DFT results

KC3ON4H [C2/c] | HSE06 | calculated least direct gap 3.91 eV
NdTa2O6F [Imma] | HSE06 (remark: 4f levels left out) | calculated least direct gap 5.00 eV | calculated band gap with spin-orbit coupling 4.67 eV
BaHgCd2GeS6 [Cc] | HSE06 | calculated least direct gap 2.73 eV | calculated band gap with spin-orbit coupling 2.72 eV | density 4.63 g/cm³ | energy above competing phases 44 meV/atom
SnTa2O6 [C2/c] | r2SCANh | calculated least direct gap 3.12 eV | density 8.14 g/cm³ | energy above competing phases 11 meV/atom